Relaxed structures from a DFT study of these cases:
- a Ge dangling bond (backed by three Ge) with added O near the interface of GeO2 on Ge(001)
- a Ge dangling bond (backed by three Ge) near the interface of GeO2 on Ge(001)

They can include metastable forms and reference structures, such as a clean host or a free molecule. Learned potentials proposed many of the starting structures, and made any amorphous part.

A periodic cell (Ge124H5O64, net moment 1 μB), relaxed in r2SCAN:
193
Lattice="11.3532 0 0 0 11.3532 0 0.4811 -0.3806 28.5721" pbc="T T T"
O 4.981 4.964 0.099
O 5.915 0.276 0.741
O 8.665 8.223 0.795
O 3.033 3.049 0.876
H 11.132 5.412 0.982
Ge 2.04 7.466 1.199
Ge 7.23 1.3 1.266
Ge 3.858 9.252 1.307
Ge 9.801 9.512 1.287
Ge 1.904 1.776 1.404
Ge 4.295 4.122 1.494
Ge 10.163 4.362 1.517
Ge 7.461 7.154 1.601
Ge 0.237 8.432 2.632
Ge 3.04 11.261 2.597
Ge 2.97 5.73 2.747
Ge 8.67 11.238 2.665
Ge 0.171 2.821 2.802
Ge 5.934 2.796 2.753
Ge 5.75 8.458 2.764
Ge 8.73 5.63 2.993
Ge 4.48 1.302 4.085
Ge 10.099 1.308 4.113
Ge 1.561 9.94 4.1
Ge 7.212 9.905 4.128
Ge 1.574 4.275 4.177
Ge 4.432 7.018 4.233
Ge 10.225 7.079 4.217
Ge 7.252 4.189 4.266
Ge 3.038 2.776 5.511
Ge 8.692 8.491 5.548
Ge 0.148 -0.069 5.586
Ge 5.855 -0.053 5.614
Ge 8.705 2.731 5.597
Ge 2.979 8.489 5.567
Ge 0.21 5.641 5.678
Ge 5.821 5.599 5.666
Ge 7.282 1.342 7.036
Ge 1.597 1.372 6.95
Ge 4.412 4.154 7.037
Ge 10.117 4.177 7.012
Ge 7.29 7.054 6.984
Ge 4.423 9.871 7
Ge 10.085 9.878 7.023
Ge 1.623 7.058 7.054
Ge 2.998 -0.051 8.397
Ge 0.196 2.762 8.43
Ge 8.684 5.615 8.407
Ge 0.157 8.449 8.45
Ge 5.858 8.447 8.427
Ge 8.685 -0.072 8.48
Ge 5.853 2.754 8.454
Ge 3.019 5.602 8.472
Ge 4.407 1.336 9.846
Ge 7.278 4.205 9.831
Ge 1.607 9.87 9.825
Ge 10.138 1.346 9.867
Ge 1.591 4.171 9.883
Ge 4.464 7.019 9.869
Ge 10.09 7.009 9.857
Ge 7.255 9.853 9.886
Ge 8.715 2.811 11.245
Ge 0.208 -0.1 11.277
Ge 5.789 -0.091 11.282
Ge 3.024 2.746 11.312
Ge 5.861 5.575 11.296
Ge 11.505 5.589 11.288
Ge 8.675 8.415 11.306
Ge 3.03 8.462 11.262
Ge 7.221 1.409 12.572
Ge 1.605 7.025 12.641
Ge 1.632 1.28 12.724
Ge 4.441 4.171 12.741
Ge 10.114 4.176 12.747
Ge 7.25 6.985 12.732
Ge 10.151 9.826 12.684
Ge 4.396 9.855 12.768
Ge 8.643 -0.021 13.895
Ge 11.571 2.699 14.106
Ge 2.978 5.614 14.1
Ge 0.246 8.395 14.141
Ge 5.873 2.731 14.154
Ge 8.687 5.606 14.181
Ge 5.792 8.379 14.154
Ge 3.002 -0.097 14.28
Ge 7.334 9.866 15.31
Ge 10.064 1.257 15.395
Ge 1.64 4.125 15.508
Ge 7.277 4.16 15.594
Ge 4.287 7.03 15.628
Ge 10.196 6.962 15.578
Ge 4.544 1.269 15.658
Ge 1.572 9.793 15.733
Ge 9.175 8.941 16.586
Ge 10.892 10.767 16.74
Ge 8.948 2.866 16.856
Ge 3.351 3.033 16.935
Ge 11.365 5.26 16.924
Ge 5.649 5.455 16.901
Ge 6.05 11.123 16.905
O 10.128 4.07 17.347
Ge 2.972 8.422 17.287
O 4.481 4.272 17.546
H 6.942 0.624 17.802
O 6.427 6.401 18.186
O 8.408 8.814 18.189
H 0.599 5.632 18.264
O 10.77 0.157 18.356
O 8.46 2.123 18.393
O 2.548 2.428 18.384
Ge 4.745 9.706 18.402
O 2.091 7.467 18.563
O 4.02 11.083 19.237
O 10.699 7.513 19.335
O 6.705 3.818 19.611
O 5.528 8.696 19.64
Ge 9.197 8.376 19.687
O 1.091 9.781 19.69
Ge 6.363 7.162 19.77
Ge 0.975 8.039 19.805
Ge 8.213 2.953 19.914
Ge 11.035 10.803 19.928
Ge 2.589 2.891 20.075
O 9.588 3.978 20.204
O 1.086 3.701 20.387
O 3.838 4.071 20.357
O 7.973 7.413 20.454
O 9.692 9.832 20.533
Ge 5.496 4.336 20.787
Ge 3.968 0.188 20.917
O 5.615 6.075 20.926
O 11.377 0.773 20.969
O 2.771 1.449 21.036
O 5.564 0.756 21.329
O 8.026 1.88 21.28
Ge 10.958 3.902 21.284
O 1.32 7.616 21.459
O 3.516 10.117 21.806
O 10.941 5.484 21.963
Ge 6.549 1.866 22.25
O 5.9 3.507 22.278
O 10.712 2.814 22.615
O 5.708 8.332 22.567
Ge 11.164 1.131 22.67
Ge 0.504 6.721 22.743
Ge 4.423 9.412 23.12
O 9.934 0.1 23.28
O 3.34 2.817 23.501
O 10.548 7.557 23.589
O 1.23 0.967 23.674
O 7.776 6.437 23.686
O 1.789 6.168 23.796
Ge 6.186 7.18 23.83
O 6.886 1.442 23.892
H 3.948 3.442 23.916
O 4.765 6.111 24.013
O 5.014 10.78 24.004
O 3.239 8.555 24.081
Ge 3.237 6.864 24.525
Ge 2.077 2.226 24.55
Ge 9.318 6.734 24.568
O 7.94 10.31 24.648
Ge 6.491 -0.053 24.758
Ge 9.485 -0.238 24.948
O 1.01 3.563 24.883
O 10.064 5.217 25.035
O 6.14 8.29 25.192
O 10.667 9.96 25.51
H 9.384 0.983 25.831
O 2.803 1.536 25.962
Ge 11.232 4.303 25.961
O 8.896 7.685 25.969
O 3.091 6.601 26.248
O 6.118 0.319 26.401
Ge 7.264 8.08 26.53
O 1.873 10.207 26.701
O 10.381 2.996 26.776
O 0.519 7.793 26.806
Ge 11.628 9.52 26.872
O 6.578 6.562 27.106
Ge 2.638 0.344 27.215
O 0.784 5.15 27.21
Ge 1.727 6.639 27.362
O 7.284 9.515 27.474
O 8.103 4.279 27.688
Ge 5.766 10.587 27.779
O 4.13 0.109 28.031
Ge 9.362 3.168 28.202
O 4.888 9.042 28.23
Ge 6.982 5.448 28.373
O 10.858 9.935 28.4
O 1.565 0.981 28.476
O 8.6 1.592 28.46

A periodic cell (Ge124H5O64, charge -1), relaxed in r2SCAN:
193
Lattice="11.3532 0 0 0 11.3532 0 0.4811 -0.3806 28.5721" pbc="T T T"
O 5.083 4.904 0.099
O 5.951 0.342 0.735
O 8.705 8.216 0.824
O 2.977 3.207 0.905
H 11.16 5.408 1.014
Ge 2.146 1.638 1.098
Ge 2.08 7.496 1.213
Ge 7.289 1.355 1.329
Ge 3.885 9.316 1.343
Ge 9.825 9.515 1.335
Ge 4.33 4.151 1.518
Ge 10.257 4.305 1.569
Ge 7.52 7.137 1.657
Ge 0.262 8.436 2.647
Ge 0.339 2.684 2.685
Ge 3.031 11.264 2.666
Ge 8.716 11.259 2.695
Ge 5.932 2.803 2.786
Ge 3.01 5.748 2.76
Ge 5.787 8.46 2.752
Ge 8.789 5.592 3.006
Ge 4.49 1.306 4.135
Ge 10.159 1.365 4.107
Ge 1.577 4.244 4.136
Ge 1.558 9.937 4.146
Ge 7.234 9.919 4.138
Ge 4.446 7.054 4.244
Ge 10.256 7.07 4.239
Ge 7.271 4.196 4.288
Ge 3.049 2.8 5.508
Ge 8.715 8.497 5.54
Ge 0.144 -0.047 5.596
Ge 5.88 -0.048 5.629
Ge 8.725 2.732 5.599
Ge 2.998 8.502 5.59
Ge 0.251 5.619 5.661
Ge 5.835 5.618 5.664
Ge 1.617 1.382 6.955
Ge 4.428 4.165 7.041
Ge 10.137 4.183 7.014
Ge 7.31 7.064 6.988
Ge 4.444 9.883 7.022
Ge 10.099 9.881 7.034
Ge 7.307 1.348 7.052
Ge 1.638 7.05 7.06
Ge 3.014 -0.039 8.399
Ge 0.211 2.766 8.427
Ge 5.869 2.761 8.449
Ge 8.703 5.62 8.401
Ge 0.173 8.446 8.443
Ge 5.877 8.451 8.43
Ge 8.701 -0.07 8.485
Ge 3.036 5.606 8.474
Ge 7.295 4.209 9.831
Ge 1.62 9.872 9.824
Ge 4.421 1.347 9.852
Ge 10.157 1.349 9.871
Ge 1.604 4.175 9.888
Ge 4.481 7.02 9.875
Ge 10.101 7.013 9.861
Ge 7.269 9.857 9.895
Ge 8.73 2.812 11.238
Ge 0.222 -0.101 11.273
Ge 5.799 -0.086 11.279
Ge 3.035 2.753 11.313
Ge 5.875 5.574 11.292
Ge 11.513 5.59 11.284
Ge 8.687 8.418 11.307
Ge 3.043 8.465 11.254
Ge 7.233 1.413 12.57
Ge 1.614 7.029 12.638
Ge 1.638 1.285 12.725
Ge 4.452 4.176 12.746
Ge 10.121 4.176 12.748
Ge 7.26 6.982 12.733
Ge 10.16 9.834 12.688
Ge 4.404 9.858 12.766
Ge 8.652 -0.013 13.892
Ge 5.887 2.733 14.149
Ge 11.57 2.695 14.103
Ge 2.982 5.617 14.093
Ge 0.252 8.395 14.137
Ge 5.799 8.38 14.145
Ge 8.693 5.6 14.178
Ge 3.01 -0.093 14.273
Ge 7.347 9.862 15.301
Ge 10.063 1.261 15.413
Ge 1.644 4.122 15.501
Ge 7.29 4.152 15.606
Ge 4.294 7.028 15.624
Ge 10.205 6.952 15.574
Ge 4.555 1.272 15.652
Ge 1.577 9.799 15.729
Ge 9.182 8.927 16.576
Ge 10.891 10.757 16.733
Ge 8.957 2.866 16.893
Ge 3.357 3.034 16.919
Ge 11.371 5.251 16.921
Ge 5.647 5.445 16.887
Ge 6.066 11.125 16.89
Ge 2.98 8.431 17.27
O 10.146 4.06 17.397
O 4.473 4.277 17.558
H 6.952 0.619 17.8
H 0.619 5.656 18.247
O 6.448 6.367 18.184
O 8.408 8.797 18.182
O 10.74 0.146 18.356
O 8.454 2.124 18.439
O 2.55 2.415 18.366
Ge 4.758 9.707 18.379
O 2.098 7.504 18.574
O 4.044 11.083 19.233
O 10.706 7.52 19.354
O 6.633 3.775 19.63
O 5.531 8.689 19.625
Ge 6.357 7.15 19.748
Ge 9.187 8.361 19.683
O 1.07 9.812 19.74
Ge 0.98 8.066 19.81
Ge 10.988 10.806 19.931
Ge 8.155 2.944 19.954
Ge 2.541 2.867 20.053
O 1.011 3.64 20.334
O 9.499 4.006 20.26
O 3.766 4.062 20.39
O 7.962 7.394 20.451
O 9.656 9.821 20.539
Ge 5.431 4.342 20.788
Ge 3.93 0.178 20.907
O 5.573 6.08 20.904
O 11.261 0.79 20.977
O 2.698 1.407 20.997
Ge 10.918 3.904 21.27
O 5.497 0.783 21.38
O 7.957 1.902 21.353
O 1.35 7.629 21.457
O 3.491 10.095 21.789
O 10.971 5.498 21.916
Ge 6.465 1.902 22.304
O 5.833 3.549 22.304
O 10.676 2.846 22.628
O 5.708 8.353 22.593
Ge 11.079 1.15 22.677
Ge 0.533 6.716 22.723
Ge 4.386 9.404 23.114
O 9.84 0.147 23.323
O 3.283 2.815 23.386
O 10.57 7.545 23.567
O 1.156 0.975 23.664
O 7.781 6.447 23.665
H 3.878 3.472 23.768
O 1.815 6.144 23.767
Ge 6.195 7.192 23.84
O 6.737 1.498 23.975
O 4.779 6.124 24.028
O 4.943 10.784 24
O 3.225 8.541 24.091
Ge 2.049 2.245 24.48
Ge 9.344 6.696 24.525
Ge 3.236 6.85 24.54
O 7.849 10.4 24.743
Ge 6.37 -0.023 24.809
O 1.037 3.599 24.876
Ge 9.42 -0.182 25
O 10.077 5.17 24.956
O 6.198 8.28 25.225
O 10.511 9.929 25.544
H 9.376 1.042 25.884
O 2.833 1.537 25.854
Ge 11.232 4.304 25.954
O 8.949 7.603 25.963
O 3.089 6.578 26.254
O 5.891 0.214 26.476
Ge 7.338 7.998 26.532
O 1.728 10.341 26.583
O 0.566 7.825 26.728
O 10.392 2.99 26.755
Ge 11.561 9.523 26.859
Ge 2.367 0.499 27.17
O 0.743 5.192 27.195
O 6.587 6.569 27.185
Ge 1.722 6.659 27.38
O 7.454 9.431 27.509
O 8.221 4.346 27.683
Ge 6.039 10.473 27.837
Ge 9.436 3.189 28.235
O 4.845 9.239 28.219
O 3.672 0.349 28.322
O 1.314 1.243 28.395
Ge 7.057 5.432 28.43
O 10.874 9.917 28.421
O 8.588 1.642 28.471

A periodic cell (Ge124H5O64, charge -1), relaxed in r2SCAN:
193
Lattice="11.3532 0 0 0 11.3532 0 0.4811 -0.3806 28.5721" pbc="T T T"
O 4.971 4.951 0.105
O 5.911 0.271 0.741
O 8.659 8.205 0.795
O 3.024 3.033 0.868
H 11.124 5.398 0.992
Ge 2.044 7.458 1.222
Ge 7.23 1.285 1.285
Ge 3.862 9.246 1.325
Ge 9.795 9.492 1.303
Ge 1.898 1.764 1.418
Ge 4.285 4.104 1.503
Ge 10.16 4.349 1.539
Ge 7.455 7.143 1.62
Ge 0.228 8.418 2.634
Ge 3.031 11.25 2.598
Ge 5.927 2.783 2.748
Ge 8.663 11.216 2.666
Ge 0.171 2.803 2.811
Ge 2.972 5.707 2.75
Ge 5.743 8.441 2.773
Ge 8.723 5.619 3.004
Ge 4.475 1.288 4.094
Ge 10.092 1.29 4.119
Ge 1.556 9.925 4.107
Ge 7.207 9.888 4.144
Ge 1.57 4.262 4.194
Ge 4.426 7 4.244
Ge 10.223 7.066 4.233
Ge 7.244 4.171 4.272
Ge 3.035 2.758 5.507
Ge 8.687 8.478 5.548
Ge 5.849 -0.065 5.612
Ge 8.696 2.714 5.593
Ge 2.976 8.474 5.565
Ge 0.142 11.269 5.585
Ge 0.203 5.623 5.68
Ge 5.816 5.58 5.667
Ge 7.276 1.327 7.042
Ge 1.593 1.357 6.954
Ge 4.405 4.136 7.041
Ge 10.107 4.159 7.017
Ge 7.285 7.039 6.988
Ge 4.418 9.857 7.004
Ge 10.08 9.863 7.03
Ge 1.617 7.043 7.058
Ge 2.994 -0.067 8.392
Ge 0.189 2.747 8.424
Ge 5.848 2.738 8.449
Ge 8.677 5.598 8.402
Ge 0.153 8.433 8.445
Ge 5.852 8.433 8.421
Ge 8.68 -0.086 8.475
Ge 3.014 5.587 8.466
Ge 4.402 1.32 9.846
Ge 7.273 4.189 9.832
Ge 1.602 9.854 9.825
Ge 10.134 1.331 9.867
Ge 1.585 4.156 9.882
Ge 4.46 7.002 9.868
Ge 10.083 6.992 9.856
Ge 7.25 9.838 9.885
Ge 8.711 2.795 11.238
Ge 0.204 -0.116 11.269
Ge 5.784 -0.107 11.275
Ge 3.019 2.732 11.303
Ge 5.855 5.558 11.289
Ge 11.498 5.573 11.279
Ge 3.026 8.445 11.252
Ge 8.67 8.399 11.297
Ge 7.215 1.395 12.568
Ge 1.598 7.01 12.636
Ge 1.626 1.267 12.719
Ge 4.433 4.157 12.738
Ge 10.108 4.161 12.744
Ge 7.244 6.968 12.727
Ge 10.142 9.814 12.68
Ge 4.391 9.838 12.764
Ge 8.638 -0.033 13.886
Ge 5.866 2.717 14.144
Ge 11.564 2.682 14.096
Ge 2.97 5.599 14.09
Ge 0.238 8.382 14.13
Ge 5.788 8.365 14.145
Ge 8.681 5.59 14.171
Ge 2.997 -0.113 14.269
Ge 7.333 9.85 15.303
Ge 10.06 1.241 15.393
Ge 1.636 4.106 15.501
Ge 7.273 4.143 15.589
Ge 10.192 6.945 15.57
Ge 4.284 7.01 15.622
Ge 4.538 1.254 15.651
Ge 1.566 9.777 15.727
Ge 9.174 8.923 16.576
Ge 10.889 10.749 16.732
Ge 8.947 2.853 16.847
Ge 3.348 3.016 16.924
Ge 11.361 5.243 16.91
Ge 5.643 5.435 16.889
Ge 6.046 11.106 16.894
Ge 2.967 8.403 17.275
O 10.121 4.059 17.351
O 4.476 4.254 17.546
H 6.931 0.605 17.802
H 0.595 5.627 18.247
O 6.427 6.376 18.18
O 8.406 8.8 18.183
O 10.766 0.137 18.355
O 8.463 2.107 18.39
O 2.548 2.409 18.38
Ge 4.74 9.688 18.387
O 2.093 7.454 18.567
O 4.016 11.061 19.236
O 10.697 7.497 19.339
O 6.701 3.798 19.608
O 5.523 8.678 19.632
Ge 9.193 8.36 19.68
O 1.088 9.766 19.703
Ge 6.359 7.145 19.757
Ge 0.974 8.023 19.805
Ge 8.211 2.935 19.908
Ge 11.029 10.786 19.925
Ge 2.588 2.87 20.068
O 9.581 3.964 20.211
O 1.082 3.675 20.387
O 3.831 4.055 20.358
O 7.968 7.397 20.447
O 9.685 9.815 20.531
Ge 5.491 4.321 20.78
Ge 3.967 0.166 20.913
O 5.611 6.06 20.918
O 11.373 0.753 20.971
O 2.776 1.432 21.035
O 5.563 0.737 21.328
O 8.022 1.864 21.278
Ge 10.955 3.881 21.284
O 1.317 7.596 21.459
O 3.517 10.099 21.81
O 10.944 5.461 21.968
Ge 6.545 1.851 22.247
O 5.894 3.492 22.272
O 10.705 2.794 22.614
O 5.71 8.315 22.575
Ge 11.165 1.113 22.672
Ge 0.504 6.702 22.746
Ge 4.423 9.395 23.126
O 9.939 0.079 23.286
O 3.333 2.812 23.514
O 10.546 7.537 23.589
O 1.233 0.956 23.673
O 7.775 6.42 23.69
O 1.792 6.152 23.795
Ge 6.186 7.164 23.84
O 6.878 1.432 23.891
H 3.937 3.437 23.933
O 4.763 6.097 24.017
O 5.014 10.767 24.005
O 3.239 8.539 24.086
Ge 3.236 6.849 24.536
Ge 2.07 2.215 24.561
Ge 9.316 6.718 24.575
O 7.936 10.301 24.64
Ge 6.488 -0.063 24.765
O 0.993 3.545 24.887
Ge 9.484 -0.257 24.954
O 10.063 5.202 25.041
O 6.14 8.271 25.202
O 10.656 9.935 25.519
H 9.385 0.968 25.834
O 2.794 1.526 25.971
Ge 11.227 4.29 25.978
O 8.894 7.673 25.971
O 3.091 6.581 26.254
O 6.118 0.308 26.405
Ge 7.262 8.06 26.545
O 1.858 10.204 26.69
O 10.373 2.986 26.789
O 0.531 7.777 26.798
Ge 11.622 9.5 26.884
O 6.586 6.539 27.114
Ge 2.628 0.331 27.226
O 0.789 5.137 27.216
Ge 1.733 6.628 27.385
O 7.29 9.508 27.466
O 8.098 4.261 27.708
Ge 5.766 10.571 27.789
O 4.125 0.085 28.026
Ge 9.36 3.154 28.226
O 4.903 9.023 28.245
Ge 6.977 5.431 28.397
O 10.854 9.912 28.408
O 1.558 0.964 28.486
O 8.605 1.574 28.474

A periodic cell (Ge124H5O64, charge -1), relaxed in r2SCAN:
193
Lattice="11.3532 0 0 0 11.3532 0 0.4811 -0.3806 28.5721" pbc="T T T"
O 4.762 4.992 0.026
O 8.449 1.762 0.053
O 1.116 0.944 0.265
O 5.74 0.604 0.633
O 3.008 2.925 0.883
H 11.189 5.421 0.992
O 8.999 8.031 1.021
Ge 7.268 7.499 1.051
Ge 2.058 7.544 1.192
Ge 7.231 1.346 1.289
Ge 3.843 9.423 1.322
Ge 9.872 9.566 1.275
Ge 4.217 4.099 1.469
Ge 1.875 1.762 1.634
Ge 10.143 4.47 1.567
Ge 0.272 8.507 2.638
Ge 8.607 11.201 2.642
Ge 5.957 2.882 2.736
Ge 2.941 5.74 2.712
Ge 5.739 8.506 2.666
Ge 8.523 5.829 2.775
Ge 3.056 11.31 2.779
Ge 0.106 2.889 2.854
Ge 10.053 1.302 4.098
Ge 4.558 1.369 4.135
Ge 10.166 7.067 4.108
Ge 7.205 9.87 4.138
Ge 1.56 4.313 4.209
Ge 7.331 4.261 4.219
Ge 4.45 7.027 4.161
Ge 1.577 9.931 4.174
Ge 3.053 2.812 5.509
Ge 8.712 8.477 5.517
Ge 0.128 -0.051 5.581
Ge 5.89 -0.044 5.62
Ge 8.685 2.742 5.575
Ge 5.846 5.612 5.609
Ge 0.163 5.691 5.634
Ge 3.018 8.475 5.563
Ge 1.592 1.398 6.936
Ge 7.298 1.358 7.05
Ge 4.425 4.199 7.02
Ge 10.108 4.193 6.988
Ge 1.611 7.066 7.033
Ge 7.288 7.07 6.965
Ge 4.434 9.888 6.998
Ge 10.071 9.886 7.016
Ge 2.992 -0.034 8.374
Ge 0.193 2.79 8.407
Ge 5.852 2.777 8.431
Ge 3.013 5.622 8.45
Ge 8.676 5.625 8.383
Ge 0.162 8.468 8.425
Ge 5.868 8.464 8.413
Ge 8.693 -0.058 8.478
Ge 4.403 1.357 9.827
Ge 7.278 4.22 9.822
Ge 10.091 7.021 9.835
Ge 1.602 9.887 9.816
Ge 10.146 1.365 9.858
Ge 1.594 4.187 9.87
Ge 4.463 7.036 9.853
Ge 7.26 9.868 9.882
Ge 8.718 2.827 11.228
Ge 3.031 8.478 11.241
Ge 0.209 -0.082 11.266
Ge 5.787 -0.071 11.258
Ge 3.023 2.764 11.296
Ge 5.857 5.589 11.279
Ge 11.505 5.604 11.265
Ge 8.681 8.425 11.287
Ge 7.217 1.429 12.558
Ge 1.607 7.037 12.627
Ge 1.63 1.301 12.715
Ge 4.438 4.189 12.736
Ge 10.115 4.194 12.733
Ge 7.253 6.997 12.717
Ge 10.143 9.843 12.676
Ge 4.397 9.874 12.749
Ge 8.63 -0.003 13.88
Ge 5.873 2.749 14.143
Ge 11.567 2.717 14.092
Ge 2.98 5.632 14.094
Ge 0.245 8.405 14.12
Ge 5.798 8.4 14.129
Ge 8.685 5.616 14.165
Ge 3.005 -0.08 14.257
Ge 7.325 9.884 15.309
Ge 10.052 1.275 15.381
Ge 1.639 4.137 15.505
Ge 4.544 1.28 15.648
Ge 7.279 4.175 15.595
Ge 10.195 6.971 15.565
Ge 4.308 7.053 15.617
Ge 1.579 9.805 15.705
Ge 9.179 8.956 16.56
Ge 10.9 10.778 16.692
Ge 6.037 -0.221 16.917
Ge 8.94 2.872 16.861
Ge 3.361 3.046 16.92
Ge 11.356 5.264 16.91
Ge 5.653 5.475 16.9
Ge 2.985 8.442 17.257
O 10.131 4.065 17.355
O 4.484 4.288 17.54
H 6.931 0.64 17.808
O 6.426 6.387 18.224
O 8.417 8.842 18.175
O 10.797 0.176 18.315
H 0.584 5.628 18.255
O 8.445 2.145 18.416
O 2.619 2.428 18.41
Ge 4.729 9.726 18.438
O 2.099 7.433 18.497
O 10.695 7.5 19.322
O 4.019 11.084 19.334
O 1.127 9.745 19.6
O 6.677 3.826 19.663
Ge 0.989 8.007 19.736
Ge 9.214 8.404 19.665
O 5.501 8.691 19.673
Ge 6.376 7.177 19.788
Ge 8.197 2.976 19.933
Ge 11.1 10.798 19.862
Ge 2.641 2.964 20.069
O 9.566 4.021 20.199
O 1.097 3.708 20.366
O 3.828 4.208 20.379
O 7.986 7.469 20.458
O 9.75 9.856 20.497
Ge 5.494 4.376 20.849
O 11.567 0.736 20.897
Ge 4 0.229 20.997
O 5.685 6.111 21.008
O 2.954 1.616 21.133
Ge 10.959 3.914 21.247
O 8.016 1.916 21.317
O 1.363 7.59 21.387
O 5.624 0.629 21.498
O 10.961 5.471 21.98
O 3.458 10.236 21.963
Ge 6.56 1.861 22.314
O 5.827 3.464 22.314
O 10.665 2.761 22.508
Ge 11.257 1.126 22.571
Ge 0.553 6.727 22.693
O 5.718 8.499 22.727
O 10.065 0.037 23.155
Ge 4.364 9.501 23.255
O 1.344 1.073 23.547
O 10.607 7.601 23.515
O 7.798 6.584 23.629
O 1.843 6.175 23.735
Ge 6.208 7.281 23.913
O 6.904 1.409 23.963
O 4.797 6.2 24.022
O 3.194 8.586 24.169
O 3.512 2.585 24.28
O 4.982 10.768 24.28
O 8.026 10.243 24.444
Ge 9.359 6.813 24.491
Ge 3.242 6.875 24.544
Ge 1.864 2.249 24.732
O 0.848 3.663 24.724
Ge 9.569 -0.306 24.804
Ge 6.593 -0.153 24.758
H 3.964 3.206 24.863
O 10.004 5.273 24.987
O 6.216 8.226 25.419
O 10.779 9.93 25.377
H 9.422 0.91 25.694
Ge 11.144 4.347 25.931
O 8.974 7.739 25.925
O 3.091 6.537 26.25
O 1.592 1.583 26.312
O 6.619 -0.087 26.506
Ge 7.351 7.615 26.614
O 10.179 3.104 26.709
O 6.917 5.897 26.659
O 0.517 7.714 26.695
Ge 11.598 9.429 26.816
O 1.875 10.097 26.79
O 4.057 0.654 27.221
O 0.785 5.1 27.172
Ge 2.34 0.351 27.278
Ge 1.715 6.604 27.37
Ge 5.421 -0.311 27.75
O 7.774 3.696 28.214
O 7.302 8.303 28.193
O 4.687 9.508 28.198
O 10.707 9.881 28.25
Ge 9.422 3.061 28.309
Ge 6.89 5.203 28.286
